Task: estimate the r2SCAN result for alpha-WB [I41/amd] (remark: not checked against measurements).
Answer: G/A (ballistic) across (001) 0.567 ×10¹⁵ S/m², G/A (ballistic) across (100) 0.781 ×10¹⁵ S/m², G/A (ballistic) across (110) 0.753 ×10¹⁵ S/m², G/A (ballistic) across (101) 0.777 ×10¹⁵ S/m², G/A (ballistic) across (111) 0.752 ×10¹⁵ S/m² and orientation-averaged ballistic conductance per unit area 0.715 ×10¹⁵ S/m²

Q: What does r2SCAN ΔSCF on r2SCAN+rVV10 geometries give for a surface Ge atom (bonded to H and 2 Ge, and to S of the adsorbate; 0.1 Å above the adsorbate-free surface's top heavy atom) beside adsorbed atomic S on (2×1)-reconstructed Si0.5Ge0.5(100) with each dimer atom capped by a single H (surface coverage 0.82 nm⁻²) (remark: its lab check passed, but had no case like this; one random arrangement of the alloy; a 3p hole stands in for the 3d one; a bond of the surface opens)?
A: The Ge 3d5/2 core ionization energy (relative to the vacuum level of the surface with no adsorbate, calibrated using one experimental peak) is 34.35 eV, the binding energy offset of the germanium 3d5/2 photoemission peak from the substrate's own peak is 0.72 eV, the initial-state term of ΔEB(Ge 3d5/2) relative to the substrate line is 0.39 eV and the final-state component of the Ge 3d5/2 CLS (referenced to the substrate line) is 0.33 eV.

Task: estimate the HSE06 result for an O vacancy near the interface of ZrO2/SiO2 on Si(001) (2.7 Å into the amorphous SiO2 from interface 3, the second interface of SiO2 with ZrO2, at a site bonded to 1 Si + 1 Zr) (remark: one site in one model).
Answer: net spin moment of the cell at charge +1 1 μB, d_min(Si-Zr) across the vacancy, q = +1 3.89 Å and max. Hirshfeld spin per atom (Si, q = +1) 0.55 μB

Q: What does rev-vdW-DF2 give for Ni substituting for one Si atom 0.3 Å below the Si-terminated (021) surface of TiSi2 in the C49 structure (lattice constants in the order a < c < b) (remark: the real surface would probably be partly covered by its own adatoms)?
A: The Ni height above the topmost atoms of the clean surface is -0.64 Å, the Ni displacement from the ideal lattice site is 0.71 Å, the d_min(Ni–Si) is 2.44 Å, the d_min(Ni–Ti) is 2.46 Å, the Ni Bader charge is -0.46 e and the max. host atom displacement is 0.29 Å.